DFT results

r2SCAN run on Ba3LaAu4 in P4/mmm, neutral lanthanum-on-barium antisite (LaBa) (8-fold site), 32 atoms/cell finished: mean radial shift ⟨Δr⟩ of the defect's first neighbours (negative if inward) = -0.212 Å, largest displacement magnitude among host-lattice atoms = 0.213 Å
HSE06 run on chalcopyrite MgGeAs2, vanadium at the magnesium position, site fraction 1/10 (remark: doubtful) finished: computed largest gap near EF = 0.995 eV
SOGGA run on Au8ZnAl2 in P-1, (1 0 0)-oriented surface, film 9.0 angstroms in thickness (remark: doubtful: it includes the strain energy of another functional's geometry) finished: surface formation energy = 1.2 J m⁻²
PBEsol run on Ti2PtNiCu2Al2 in P-4m2 finished: a-axis length = 4.201 Å, lattice parameter c = 6.092 Å
HSE06 run on Nb5Ge in Cmmm finished: electronic density of states near the Fermi level (within about 0.2 eV) = 0.562 states/eV per atom
r2SCAN run on Ti3Mo2Pt in P4/mmm, (110) surface, 8.9 Å film finished: electronic density of states near the Fermi level (within about 0.2 eV) = 1.035 states/eV per atom
LDA run on VW2 in I4/mmm, (0 0 1)-oriented surface, film 9.2 angstroms in thickness finished: work function φ = 3.9 eV
rVV10 run on MoInO4 in Cmmm, (0 1 0)-oriented surface, film 13.6 angstroms in thickness (remark: doubtful: it includes the strain energy of another functional's geometry) finished: surface formation energy = 0.8 J m⁻²